Relaxed structures from a DFT study of Ir(C2H4)(acac) adsorbed on Ir(100)

They can include metastable forms and reference structures, such as a clean host or a free molecule. Learned potentials proposed many of the starting structures, and made any amorphous part.

A slab (C7H11Ir126O2), relaxed in rev-vdW-DF2 with the first 75 atoms held:
146
Lattice="13.643 0 0 0 13.643 0 0 0 25" pbc="T T F"
Ir 0 0 6
Ir 2.729 0 6
Ir 5.457 0 6
Ir 8.186 0 6
Ir 10.914 0 6
Ir 0 2.729 6
Ir 2.729 2.729 6
Ir 5.457 2.729 6
Ir 8.186 2.729 6
Ir 10.914 2.729 6
Ir 0 5.457 6
Ir 2.729 5.457 6
Ir 5.457 5.457 6
Ir 8.186 5.457 6
Ir 10.914 5.457 6
Ir 0 8.186 6
Ir 2.729 8.186 6
Ir 5.457 8.186 6
Ir 8.186 8.186 6
Ir 10.914 8.186 6
Ir 0 10.914 6
Ir 2.729 10.914 6
Ir 5.457 10.914 6
Ir 8.186 10.914 6
Ir 10.914 10.914 6
Ir 1.364 1.364 7.929
Ir 4.093 1.364 7.929
Ir 6.822 1.364 7.929
Ir 9.55 1.364 7.929
Ir 12.279 1.364 7.929
Ir 1.364 4.093 7.929
Ir 4.093 4.093 7.929
Ir 6.822 4.093 7.929
Ir 9.55 4.093 7.929
Ir 12.279 4.093 7.929
Ir 1.364 6.822 7.929
Ir 4.093 6.822 7.929
Ir 6.822 6.822 7.929
Ir 9.55 6.822 7.929
Ir 12.279 6.822 7.929
Ir 1.364 9.55 7.929
Ir 4.093 9.55 7.929
Ir 6.822 9.55 7.929
Ir 9.55 9.55 7.929
Ir 12.279 9.55 7.929
Ir 1.364 12.279 7.929
Ir 4.093 12.279 7.929
Ir 6.822 12.279 7.929
Ir 9.55 12.279 7.929
Ir 12.279 12.279 7.929
Ir 0 0 9.859
Ir 2.729 0 9.859
Ir 5.457 0 9.859
Ir 8.186 0 9.859
Ir 10.914 0 9.859
Ir 0 2.729 9.859
Ir 2.729 2.729 9.859
Ir 5.457 2.729 9.859
Ir 8.186 2.729 9.859
Ir 10.914 2.729 9.859
Ir 0 5.457 9.859
Ir 2.729 5.457 9.859
Ir 5.457 5.457 9.859
Ir 8.186 5.457 9.859
Ir 10.914 5.457 9.859
Ir 0 8.186 9.859
Ir 2.729 8.186 9.859
Ir 5.457 8.186 9.859
Ir 8.186 8.186 9.859
Ir 10.914 8.186 9.859
Ir 0 10.914 9.859
Ir 2.729 10.914 9.859
Ir 5.457 10.914 9.859
Ir 8.186 10.914 9.859
Ir 10.914 10.914 9.859
Ir 1.377 1.368 11.814
Ir 4.097 1.357 11.808
Ir 6.822 1.358 11.804
Ir 9.552 1.365 11.805
Ir 12.29 1.38 11.82
Ir 1.352 4.102 11.806
Ir 4.091 4.076 11.801
Ir 6.821 4.086 11.803
Ir 9.558 4.103 11.828
Ir 12.264 4.109 11.839
Ir 1.368 6.824 11.806
Ir 4.089 6.813 11.809
Ir 6.813 6.822 11.8
Ir 9.545 6.824 11.813
Ir 12.267 6.839 11.794
Ir 1.348 9.54 11.832
Ir 4.094 9.549 11.807
Ir 9.562 9.545 11.823
Ir 6.819 9.554 11.804
Ir 12.28 9.56 11.822
Ir 1.367 12.274 11.809
Ir 4.096 12.274 11.807
Ir 6.822 12.277 11.81
Ir 9.547 12.279 11.804
Ir 12.281 12.289 11.805
Ir 8.186 0 13.628
Ir 10.915 -0.001 13.628
Ir 5.461 2.719 13.622
Ir 8.182 2.722 13.628
Ir 10.905 2.702 13.638
Ir 5.452 5.453 13.622
Ir 8.148 5.454 13.616
Ir 2.755 8.184 13.622
Ir 5.46 8.187 13.628
Ir 8.164 8.186 13.624
Ir -0.001 10.933 13.63
Ir 2.73 10.914 13.628
Ir 5.457 10.912 13.63
Ir 8.188 10.914 13.627
Ir 10.914 10.938 13.628
Ir 0.004 13.641 13.63
Ir 2.738 13.636 13.626
Ir 5.459 13.64 13.63
Ir 0.003 2.706 13.685
Ir 2.736 2.716 13.687
Ir 10.879 5.442 13.695
Ir 13.609 5.437 13.659
Ir 2.775 5.462 13.679
Ir 0.054 8.181 13.744
Ir 10.874 8.201 13.709
Ir 1.439 4.178 15.428
O 10.928 6.019 15.614
C 12.365 8.004 15.65
O 13.616 5.918 15.659
C 0.017 7.305 15.726
C 11.019 7.37 15.698
H 12.382 9.002 16.094
H 2.049 7.454 16.401
H 9.017 7.649 16.427
H 3.444 2.644 16.579
C 2.37 2.759 16.742
C 1.051 7.817 16.697
C 10.04 7.958 16.693
H 1.068 8.914 16.72
H 10.088 9.055 16.709
H 1.809 1.821 16.755
C 1.883 3.898 17.453
H 0.822 7.433 17.707
H 10.271 7.564 17.698
H 2.583 4.663 17.804
H 0.948 3.834 18.022

A slab (C7H11Ir126O2), relaxed in rev-vdW-DF2 with the first 75 atoms held:
146
Lattice="13.643 0 0 0 13.643 0 0 0 25" pbc="T T F"
Ir 0 0 6
Ir 2.729 0 6
Ir 5.457 0 6
Ir 8.186 0 6
Ir 10.914 0 6
Ir 0 2.729 6
Ir 2.729 2.729 6
Ir 5.457 2.729 6
Ir 8.186 2.729 6
Ir 10.914 2.729 6
Ir 0 5.457 6
Ir 2.729 5.457 6
Ir 5.457 5.457 6
Ir 8.186 5.457 6
Ir 10.914 5.457 6
Ir 0 8.186 6
Ir 2.729 8.186 6
Ir 5.457 8.186 6
Ir 8.186 8.186 6
Ir 10.914 8.186 6
Ir 0 10.914 6
Ir 2.729 10.914 6
Ir 5.457 10.914 6
Ir 8.186 10.914 6
Ir 10.914 10.914 6
Ir 1.364 1.364 7.929
Ir 4.093 1.364 7.929
Ir 6.822 1.364 7.929
Ir 9.55 1.364 7.929
Ir 12.279 1.364 7.929
Ir 1.364 4.093 7.929
Ir 4.093 4.093 7.929
Ir 6.822 4.093 7.929
Ir 9.55 4.093 7.929
Ir 12.279 4.093 7.929
Ir 1.364 6.822 7.929
Ir 4.093 6.822 7.929
Ir 6.822 6.822 7.929
Ir 9.55 6.822 7.929
Ir 12.279 6.822 7.929
Ir 1.364 9.55 7.929
Ir 4.093 9.55 7.929
Ir 6.822 9.55 7.929
Ir 9.55 9.55 7.929
Ir 12.279 9.55 7.929
Ir 1.364 12.279 7.929
Ir 4.093 12.279 7.929
Ir 6.822 12.279 7.929
Ir 9.55 12.279 7.929
Ir 12.279 12.279 7.929
Ir 0 0 9.859
Ir 2.729 0 9.859
Ir 5.457 0 9.859
Ir 8.186 0 9.859
Ir 10.914 0 9.859
Ir 0 2.729 9.859
Ir 2.729 2.729 9.859
Ir 5.457 2.729 9.859
Ir 8.186 2.729 9.859
Ir 10.914 2.729 9.859
Ir 0 5.457 9.859
Ir 2.729 5.457 9.859
Ir 5.457 5.457 9.859
Ir 8.186 5.457 9.859
Ir 10.914 5.457 9.859
Ir 0 8.186 9.859
Ir 2.729 8.186 9.859
Ir 5.457 8.186 9.859
Ir 8.186 8.186 9.859
Ir 10.914 8.186 9.859
Ir 0 10.914 9.859
Ir 2.729 10.914 9.859
Ir 5.457 10.914 9.859
Ir 8.186 10.914 9.859
Ir 10.914 10.914 9.859
Ir 1.375 1.375 11.82
Ir 4.092 1.365 11.814
Ir 6.822 1.361 11.808
Ir 9.547 1.359 11.803
Ir 12.287 1.367 11.823
Ir 1.347 4.113 11.815
Ir 4.085 4.083 11.814
Ir 6.818 4.088 11.811
Ir 9.551 4.095 11.815
Ir 12.27 4.075 11.803
Ir 1.364 6.828 11.813
Ir 4.094 6.817 11.807
Ir 6.817 6.823 11.809
Ir 9.553 6.829 11.811
Ir 12.278 6.828 11.793
Ir 6.829 9.549 11.81
Ir 9.559 9.542 11.826
Ir 12.276 9.542 11.832
Ir 1.374 9.556 11.811
Ir 4.1 9.553 11.805
Ir 1.369 12.283 11.807
Ir 4.1 12.282 11.805
Ir 6.825 12.277 11.81
Ir 9.553 12.274 11.809
Ir 12.279 12.281 11.809
Ir 0.004 0.001 13.63
Ir 2.736 -0.001 13.627
Ir 5.455 2.722 13.628
Ir 8.182 2.722 13.629
Ir 10.903 2.705 13.624
Ir 5.449 5.459 13.626
Ir 8.167 5.457 13.621
Ir 2.761 8.191 13.619
Ir 5.465 8.19 13.63
Ir 8.184 8.184 13.636
Ir 0.004 10.935 13.621
Ir 2.737 10.921 13.627
Ir 5.46 10.915 13.629
Ir 8.192 10.91 13.629
Ir 10.919 10.915 13.639
Ir 5.459 13.641 13.63
Ir 8.188 13.64 13.628
Ir 10.914 13.635 13.631
Ir 2.733 2.745 13.701
Ir 13.636 2.733 13.685
Ir 10.821 5.432 13.658
Ir 2.741 5.474 13.678
Ir 13.636 5.453 13.668
Ir 10.973 8.139 13.729
Ir 0.042 8.214 13.67
O 12.105 5.834 15.221
Ir 1.379 4.148 15.456
C 11.892 7.2 15.542
C 13.207 7.894 15.74
H 13.075 8.905 16.149
C 0.738 7.243 16.357
H 0.883 1.639 16.494
H 2.705 1.904 16.47
O 0.912 6 16.521
H 9.967 6.799 16.459
C 1.715 2.33 16.646
H 1.69 9.187 16.606
C 10.904 7.324 16.691
H 2.783 7.765 16.747
H 10.677 8.38 16.89
C 1.777 8.152 16.962
C 1.564 3.466 17.469
H 11.351 6.877 17.598
H 2.436 3.953 17.915
H 0.612 3.665 17.971
H 1.642 8.136 18.058

A slab (C7H11Ir126O2), relaxed in rev-vdW-DF2 with the first 75 atoms held:
146
Lattice="13.643 0 0 0 13.643 0 0 0 25" pbc="T T F"
Ir 0 0 6
Ir 2.729 0 6
Ir 5.457 0 6
Ir 8.186 0 6
Ir 10.914 0 6
Ir 0 2.729 6
Ir 2.729 2.729 6
Ir 5.457 2.729 6
Ir 8.186 2.729 6
Ir 10.914 2.729 6
Ir 0 5.457 6
Ir 2.729 5.457 6
Ir 5.457 5.457 6
Ir 8.186 5.457 6
Ir 10.914 5.457 6
Ir 0 8.186 6
Ir 2.729 8.186 6
Ir 5.457 8.186 6
Ir 8.186 8.186 6
Ir 10.914 8.186 6
Ir 0 10.914 6
Ir 2.729 10.914 6
Ir 5.457 10.914 6
Ir 8.186 10.914 6
Ir 10.914 10.914 6
Ir 1.364 1.364 7.929
Ir 4.093 1.364 7.929
Ir 6.822 1.364 7.929
Ir 9.55 1.364 7.929
Ir 12.279 1.364 7.929
Ir 1.364 4.093 7.929
Ir 4.093 4.093 7.929
Ir 6.822 4.093 7.929
Ir 9.55 4.093 7.929
Ir 12.279 4.093 7.929
Ir 1.364 6.822 7.929
Ir 4.093 6.822 7.929
Ir 6.822 6.822 7.929
Ir 9.55 6.822 7.929
Ir 12.279 6.822 7.929
Ir 1.364 9.55 7.929
Ir 4.093 9.55 7.929
Ir 6.822 9.55 7.929
Ir 9.55 9.55 7.929
Ir 12.279 9.55 7.929
Ir 1.364 12.279 7.929
Ir 4.093 12.279 7.929
Ir 6.822 12.279 7.929
Ir 9.55 12.279 7.929
Ir 12.279 12.279 7.929
Ir 0 0 9.859
Ir 2.729 0 9.859
Ir 5.457 0 9.859
Ir 8.186 0 9.859
Ir 10.914 0 9.859
Ir 0 2.729 9.859
Ir 2.729 2.729 9.859
Ir 5.457 2.729 9.859
Ir 8.186 2.729 9.859
Ir 10.914 2.729 9.859
Ir 0 5.457 9.859
Ir 2.729 5.457 9.859
Ir 5.457 5.457 9.859
Ir 8.186 5.457 9.859
Ir 10.914 5.457 9.859
Ir 0 8.186 9.859
Ir 2.729 8.186 9.859
Ir 5.457 8.186 9.859
Ir 8.186 8.186 9.859
Ir 10.914 8.186 9.859
Ir 0 10.914 9.859
Ir 2.729 10.914 9.859
Ir 5.457 10.914 9.859
Ir 8.186 10.914 9.859
Ir 10.914 10.914 9.859
Ir 1.368 1.363 11.811
Ir 4.091 1.369 11.807
Ir 6.818 1.363 11.806
Ir 9.551 1.361 11.803
Ir 12.281 1.365 11.811
Ir 1.365 4.095 11.813
Ir 4.093 4.09 11.806
Ir 6.82 4.096 11.807
Ir 9.55 4.089 11.801
Ir 12.287 4.091 11.807
Ir 1.36 6.818 11.818
Ir 4.093 6.818 11.802
Ir 6.84 6.838 11.83
Ir 9.552 6.819 11.816
Ir 12.276 6.819 11.795
Ir 1.36 9.547 11.81
Ir 6.834 9.547 11.837
Ir 9.543 9.546 11.83
Ir 4.085 9.551 11.796
Ir 12.289 9.55 11.799
Ir 1.367 12.283 11.807
Ir 4.089 12.285 11.796
Ir 6.84 12.263 11.833
Ir 9.531 12.269 11.829
Ir 12.284 12.29 11.8
Ir -0.001 0 13.628
Ir 2.733 0 13.628
Ir 5.454 0.003 13.626
Ir 8.184 0.027 13.634
Ir 10.916 0.004 13.627
Ir 0.006 2.729 13.626
Ir 2.731 2.729 13.631
Ir 5.458 2.73 13.628
Ir 8.187 2.73 13.625
Ir 10.911 2.731 13.623
Ir 8.186 5.436 13.621
Ir 2.733 5.455 13.625
Ir 5.455 5.456 13.626
Ir 2.724 8.189 13.622
Ir 5.417 8.181 13.619
Ir 0.006 10.917 13.623
Ir 2.724 10.914 13.627
Ir 5.414 10.924 13.615
Ir 10.945 10.924 13.611
Ir 10.913 5.431 13.663
Ir 13.641 5.433 13.682
Ir 0 8.201 13.682
Ir 10.95 8.204 13.654
Ir 8.189 10.95 13.715
Ir 8.12 8.155 13.825
Ir 12.285 6.822 15.443
O 8.124 10.481 15.665
C 9.091 8.319 15.813
H 10.017 8.92 15.779
C 7.889 9.149 15.804
H 5.844 9.554 16.241
H 1.168 7.608 16.317
H 0.962 5.791 16.532
H 7.396 6.061 16.456
C 9.315 7.041 16.469
H 6.284 7.851 16.544
O 10.495 6.587 16.578
C 0.511 6.784 16.603
C 6.638 8.885 16.607
C 8.249 6.219 17.132
H 8.671 5.248 17.414
C 13.047 7.008 17.445
H 6.834 9.142 17.664
H 12.822 8.017 17.805
H 12.626 6.195 18.043
H 7.88 6.735 18.033

A slab (C7H11Ir126O2), relaxed in rev-vdW-DF2 with the first 75 atoms held:
146
Lattice="13.643 0 0 0 13.643 0 0 0 25" pbc="T T F"
Ir 0 0 6
Ir 2.729 0 6
Ir 5.457 0 6
Ir 8.186 0 6
Ir 10.914 0 6
Ir 0 2.729 6
Ir 2.729 2.729 6
Ir 5.457 2.729 6
Ir 8.186 2.729 6
Ir 10.914 2.729 6
Ir 0 5.457 6
Ir 2.729 5.457 6
Ir 5.457 5.457 6
Ir 8.186 5.457 6
Ir 10.914 5.457 6
Ir 0 8.186 6
Ir 2.729 8.186 6
Ir 5.457 8.186 6
Ir 8.186 8.186 6
Ir 10.914 8.186 6
Ir 0 10.914 6
Ir 2.729 10.914 6
Ir 5.457 10.914 6
Ir 8.186 10.914 6
Ir 10.914 10.914 6
Ir 1.364 1.364 7.929
Ir 4.093 1.364 7.929
Ir 6.822 1.364 7.929
Ir 9.55 1.364 7.929
Ir 12.279 1.364 7.929
Ir 1.364 4.093 7.929
Ir 4.093 4.093 7.929
Ir 6.822 4.093 7.929
Ir 9.55 4.093 7.929
Ir 12.279 4.093 7.929
Ir 1.364 6.822 7.929
Ir 4.093 6.822 7.929
Ir 6.822 6.822 7.929
Ir 9.55 6.822 7.929
Ir 12.279 6.822 7.929
Ir 1.364 9.55 7.929
Ir 4.093 9.55 7.929
Ir 6.822 9.55 7.929
Ir 9.55 9.55 7.929
Ir 12.279 9.55 7.929
Ir 1.364 12.279 7.929
Ir 4.093 12.279 7.929
Ir 6.822 12.279 7.929
Ir 9.55 12.279 7.929
Ir 12.279 12.279 7.929
Ir 0 0 9.859
Ir 2.729 0 9.859
Ir 5.457 0 9.859
Ir 8.186 0 9.859
Ir 10.914 0 9.859
Ir 0 2.729 9.859
Ir 2.729 2.729 9.859
Ir 5.457 2.729 9.859
Ir 8.186 2.729 9.859
Ir 10.914 2.729 9.859
Ir 0 5.457 9.859
Ir 2.729 5.457 9.859
Ir 5.457 5.457 9.859
Ir 8.186 5.457 9.859
Ir 10.914 5.457 9.859
Ir 0 8.186 9.859
Ir 2.729 8.186 9.859
Ir 5.457 8.186 9.859
Ir 8.186 8.186 9.859
Ir 10.914 8.186 9.859
Ir 0 10.914 9.859
Ir 2.729 10.914 9.859
Ir 5.457 10.914 9.859
Ir 8.186 10.914 9.859
Ir 10.914 10.914 9.859
Ir 1.348 1.383 11.828
Ir 4.087 1.362 11.808
Ir 6.817 1.356 11.801
Ir 9.553 1.358 11.82
Ir 12.276 1.362 11.828
Ir 1.349 4.095 11.831
Ir 4.086 4.094 11.806
Ir 6.81 4.091 11.798
Ir 9.541 4.088 11.803
Ir 12.276 4.093 11.838
Ir 1.369 6.832 11.801
Ir 4.097 6.829 11.81
Ir 6.818 6.821 11.809
Ir 9.568 6.818 11.838
Ir 12.267 6.813 11.812
Ir 9.554 9.546 11.813
Ir 12.283 9.541 11.812
Ir 1.385 9.568 11.785
Ir 4.1 9.555 11.809
Ir 6.825 9.55 11.808
Ir 1.371 12.286 11.801
Ir 4.096 12.28 11.809
Ir 6.822 12.275 11.808
Ir 9.549 12.272 11.808
Ir 12.28 12.275 11.808
Ir 2.727 0.001 13.629
Ir 5.457 0 13.628
Ir 2.746 2.731 13.629
Ir 5.455 2.728 13.624
Ir 8.163 2.717 13.61
Ir 2.73 5.465 13.625
Ir 5.449 5.456 13.626
Ir 8.158 5.455 13.615
Ir 2.724 8.198 13.621
Ir 5.46 8.188 13.63
Ir 8.19 8.188 13.627
Ir 0.012 10.907 13.619
Ir 2.73 10.919 13.628
Ir 5.46 10.914 13.629
Ir 8.187 10.912 13.631
Ir 10.918 10.902 13.628
Ir 0.003 13.614 13.623
Ir 8.184 13.636 13.628
Ir 10.913 13.618 13.63
Ir 0.02 2.734 13.709
Ir 10.891 2.723 13.674
Ir 0.031 5.491 13.662
Ir 0.021 8.203 13.657
Ir 10.922 8.198 13.699
Ir 10.855 5.387 13.809
Ir 12.331 6.825 15.421
C 11.017 3.143 15.737
O 13.402 2.697 15.788
C 10.745 4.66 15.882
H 8.579 4.41 16.019
H 10.203 2.589 16.233
H 13.104 9.348 16.334
C 12.305 2.777 16.386
C 9.394 4.962 16.519
H 9.181 6.039 16.484
O 11.739 5.331 16.588
H 0.982 7.403 16.848
C 12.72 8.45 16.822
C 13.572 7.372 17.136
H 11.778 8.585 17.366
H 9.425 4.647 17.579
C 12.3 2.48 17.849
H 13.311 6.679 17.939
H 11.781 1.519 18.006
H 13.323 2.407 18.235
H 11.735 3.253 18.39
